DFT results

Task: estimate the r²SCAN+rVV10 on r²SCAN geometries result for one impact of a neutral 8 eV He atom on clean (100) surface of tungsten (incident along the normal, on a line that passes 1.65 Å from W at the top and 1.80 Å from W at the top, slab at 0 K, at the moment of the greatest force on the projectile) (remark: not checked against measurements; one trajectory, not a mean).
Answer: potential energy (relative to the slab at rest and the projectile far away) 7.43 eV

Task: estimate the PBEsol on r²SCAN geometries result for one impact of a neutral 15 eV Ar atom on bare Si(100), with buckled dimers (p(2×2)) (incident along the normal, aimed at a point 0.1 Å from the highest Si atom, on a line that passes 0.10 Å from Si at the top and 1.82 Å from Si 1.4 Å below the top, slab at 0 K, at the moment of the greatest force on the projectile) (remark: not checked against measurements; one trajectory, not a mean).
Answer: potential energy (relative to the slab at rest and the projectile far away) 5.33 eV